Task: estimate the ωB97M-V//ωB97X-D3(BJ) result for gaseous CoF(NH2) (name: amidofluorocobalt).
Answer: energy change on structural relaxation of the anion after vertical electron attachment -0.08 eV

Task: estimate the r2SCAN+rVV10 result for an adsorbed tantalum cluster of 4 atoms on clean MgO(100) (lowest-energy structure lying parallel to the surface).
Answer: d_min(Ta-Ta) in the cluster 2.44 Å, min. distance to a surface oxygen atom 2.11 Å, q_B(cluster) -0.18 e, Hirshfeld-partitioned net spin moment on the supported cluster 1.8 μB and E_adh (vs. isolated cluster at its as-adsorbed geometry, positive if bound) 5.52 eV

Task: estimate the r2SCAN+rVV10 result for the 180° domain wall on (010) in polar orthorhombic (Pca21) ZrO2 (with the tetragonal pattern reversed and the polar layers in register, which is locally Pbca, at +1% biaxial strain across the polar axis).
Answer: mean Zr bond length inside a domain 2.170 Å, average zirconium bond length at the domain wall 2.168 Å and d_mean(Zr) at the domain-wall-motion transition state 2.159 Å

Task: estimate the ωB97X-D3(BJ) result for gaseous TaO(OH)⁺ (doublet, cation of: hydroxooxotantalum).
Answer: net Hirshfeld charge on the Ta atom 1.25 e, partial charge (Hirshfeld) of the lone O on central Ta -0.27 e, Hirshfeld charge on the OH ligand 0.02 e, Hirshfeld spin on Ta 1.01, Hirshfeld spin on the terminal O bound directly to the central Ta -0.01 and integrated spin density on the OH ligand (Hirshfeld partitioning) 0.00

Task: estimate the a mean-field microkinetic model on rev-vdW-DF2 (worse than guessing on published processes) result for thermal ALD of Al3Ti on Al-terminated Al3Ti(110) from TiCpCl3, then Al(CH3CH(CH2)CH3)3 (doses: 10 Pa for 2 s then 100 Pa for 10 s, with 5 s purges) (remark: this model missed its lab check; the model has no sink for the precursor's carbon, so any that stays limits growth; no growth of Al3Ti, with solid TiC favoured; that may be false, as this functional puts deposition too far uphill; the co-reactant alone keeps depositing its own metal).
Answer: net Al growth per cycle at 100 °C 0.00 atoms/nm² and net Ti growth per cycle at 100 °C 0.00 atoms/nm²

Task: estimate the rev-vdW-DF2 result for the reaction SiN(C(CH3)(NCH3))(CH3)* → Me-amd* + Si* on Si-terminated IrSi(011) (axes b < a < c) (Me-amd: N,N'-dimethylacetamidinate) (remark: not checked against measurements).
Answer: reaction energy with each species adsorbed separately 0.30 eV

Task: estimate the r2SCAN+rVV10 result for the reaction Ta-N + HF → Ta-F + H-N of one molecule with one Ta-N bond in Ta3N5 glass (at one 1.91 Å bond picked for a low product, with the attacked Ta bonded to 4 N, and the leaving N to 3 Ta at angles of 109° and 133° to the bond, in the product) (remark: a learned potential made the glass; other bonds change too; the molecule splits at another bond first; the attacked bond doesn't fully break).
Answer: net charge on the attacked Ta by Bader partitioning 2.54 e, Bader effective charge of the departing N atom -1.53 e, Bader effective charge of the F atom originating from the molecule -0.78 e and atoms-in-molecules (AIM) net charge of the transferred hydrogen 0.48 e

Task: estimate the transition-state theory on ωB97M-V//r2SCAN+rVV10 result for the reaction OH* + imidazole → N2C3H3* + H2O on a-SiO2 (4.1 OH/nm²) (10 Pa gas pressure, 1.45 nm² cell) (remark: r2SCAN+rVV10 missed its lab check on sticking probabilities; one patch of a glass that a learned potential made; the adsorbed and transition states count from slightly different forms of the surface; the reference surface relaxed to a lower form; the slab has a lower form).
Answer: log10 of the site-normalized net reaction rate in s⁻¹ at 150 °C, with competing channels neglected -13.3, log10 of the site-normalized net reaction rate in s⁻¹ at 250 °C, with competing channels neglected -9.8, log10 of the site-normalized net reaction rate in s⁻¹ at 350 °C, with competing channels neglected -8.4 and log10 of the site-normalized net reaction rate in s⁻¹ at 450 °C, with competing channels neglected -7.4

Task: estimate the rev-vdW-DF2 result for CH2CHO* dissociation to CH2CO* + H* at the (111) surface of iridium (remark: not checked against measurements).
Answer: reaction energy with each species adsorbed separately -0.38 eV

Task: estimate the PBE0-D3(BJ)//ωB97X-D3(BJ) result for the gas-phase dissociative electron attachment e⁻ + AlF3(OMe2) → AlF2(OMe2)⁻ (as loosely held pieces) + F (remark: not checked against measurements).
Answer: thermochemical threshold E_th(0 K) 5.68 eV

Q: What does rev-vdW-DF2 give for gaseous InC7H18NO, the monomer of In2(dmap)2(Me)4 (from the crystal with space group P21/c, 4 formula units per primitive cell, an ordered model of a disordered crystal)?
A: The permanent electric dipole moment (μ) is 4.27 D.

Task: estimate the harmonic transition-state theory on optB88-vdW//rev-vdW-DF2 result for CHCHCHCC dissociation into CHCHCH and C2 on the Ni-terminated (100) surface of δ-Ni2Si (lattice axes b < a < c) (remark: the same calculation in rev-vdW-DF2 missed its lab check on barriers).
Answer: log10 of the forward rate constant in s⁻¹ at 200 °C -0.3, log10 of the forward rate constant in s⁻¹ at 300 °C 2.0, log10 of the forward rate constant in s⁻¹ at 400 °C 3.7 and log10 of the reverse rate constant in s⁻¹ at 300 °C, per site at unit coverages 4.5

Q: What does r2SCAN+rVV10 give for an adatom of Au on free-standing monolayer SnO (remark: such values missed their lab check)?
A: The (0/−1) charge transition level above the VBM is 1.69 eV, the (0/−1) charge transition level below the CBM is 1.73 eV, the (0/-1) charge transition level relative to the vacuum level is -4.17 eV, the (−1/−2) charge transition level above the VBM is 4.10 eV, the (−1/−2) charge transition level below the CBM is -0.69 eV and the (-1/-2) charge transition level relative to the vacuum level is -1.75 eV.

Task: estimate the r2SCAN+rVV10 result for P adatom on a freestanding 2H-MoSe2 monolayer (remark: the same atoms are lower as another defect; not checked against measurements).
Answer: formation energy when neutral (from black P) 3.02 eV

Task: estimate the RPBE on r2SCAN+rVV10 geometries result for single Al atom on freestanding 1T-PtS2 monolayer with one S vacancy in the top S layer (remark: the same calculation in r2SCAN+rVV10 missed its lab check; may not be converged).
Answer: transition-state energy for penetration relative to the free atom -1.01 eV and energy at the top of the pass-through path measured from the adatom state on the pristine monolayer 0.27 eV

Q: What does LC-ωPBE-D3(BJ)/SMD//B3LYP-D4 with no outer waters and a literature proton hydration energy give for the ionization equilibrium [Cu(C3H3O4)(H2O)4]⁺ ⇌ H⁺ + [Cu(C3H2O4)(H2O)3] + H2O in aqueous media (ligand, in any protonation state: malonate) (remark: the same calculation in ωB97M-V/SMD missed its lab check; the method's mean absolute error on like measurements is 4.1 log units)?
A: The −log₁₀ K_a (T = 25 °C) is -2.1.